First-principles data

compound; case; functional; result
atomic Cl adsorbed on fluorinated anatase TiO2(101), with 5.2 terminal F and 5.2 bridging F per nm²; coverage of 0.86 × 10¹⁴ cm⁻²; r2SCAN+rVV10; shortest nonbonded distance from Cl of the adsorbed species to F of the substrate surface 2.85 angstrom
atomic Cl adsorbed on fluorinated rutile GeO2(110), with 5.6 terminal F and 5.6 bridging F per nm²; coverage of 0.93 × 10¹⁴ cm⁻²; r2SCAN+rVV10; shortest nonbonded distance from Cl of the adsorbed species to F of the substrate surface 2.79 angstrom
WCl5 on fluorinated α-Al2O3(0001) with 15.3 bridging F/nm²; intact molecule, surface coverage 0.73 nm^-2; r2SCAN+rVV10; "shortest nonbonded distance from Cl of the adsorbed species to F of the substrate surface 3.18 angstrom; largest Δr(W–Cl) upon adsorption 0.005 angstrom"